DFT results

1. SrCu2Te2 (I4/mmm, tetragonal), -2.4% uniaxial strain parallel to [100]: PBEsol mean atomic volume 23.1 A^3/atom
2. FrHO (Cmc21, orthorhombic): r2SCAN mean atomic volume 19.9 A^3/atom